| compound | space group | theory | remark | formation energy per atom [eV atom⁻¹] |
|---|---|---|---|---|
| triclinic TaMo₄Se₁₀ | #1 | r2SCAN+D3(BJ) | - | -0.78 |
| hexagonal Mg₄Pt₂GaGe | #187 | HSE06 | doubtful: it includes the strain energy of another functional's geometry | -0.72 |